Simulation summary

compound, system, functional, remark, solution energy (taking up bixbyite Y2O3 and H2O and giving off rutile TiO2) [eV per Y], change on doping in the vacuum-level step (face near the dopants minus far face) [eV]
isolated slab of 6 cation layers cleaved from bulk rutile TiO₂ (P42/mnm) along the (110) plane, dopants in the second cation layer: 1 Y for Ti and 1 interstitial H in a bare 2×1 cell of 38 Å², r2SCAN+rVV10, not checked against measurements, 0.599, 0.19